Computed values

Measurements on HfZr2 (phase not stated) find a band gap of 0 eV (a metal, no gap). HfZr2 (P-6m2) was studied in HSE06, where its calculated bandgap equals 0.0 eV.

In the lab, unstrained Ir (fcc, Fm-3m) shows a band gap of 0 eV (a metal, no gap). fcc Ir (Fm-3m, No. 225) (-1.6% equibiaxial strain in (111)) was studied in r²SCAN, where its calculated bandgap equals 0.0 eV.

Within WC, L10 ZnPt is found to have a calculated bandgap of 0.0 eV.

Mo6IrAl (P4/mmm, No. 123) was studied in rMS-RPBEl, where its calculated bandgap equals 0.0 eV.